We ran r²SCAN on HSE06 geometries on the F–C complex (F_O–C_Si) in alpha-quartz SiO2 (P3221) (charge 0, spin 1/2, about C1 symmetry) and found that its total carbon spin population is 0.67 electrons, its total fluorine spin population is 0.00 electrons, its total oxygen spin population is 0.30 electrons and its total silicon spin population is 0.02 electrons. We ran DD-PBE0 on HSE06 geometries on the H–vacancy complex (H_i–Vac_C) in 3C-SiC (F-43m) (3C polytype, charge 0, spin 1/2, about C2v symmetry) and found that its total carbon spin population is 0.27 electrons, its total hydrogen spin population is 0.15 electrons and its total silicon spin population is 0.58 electrons.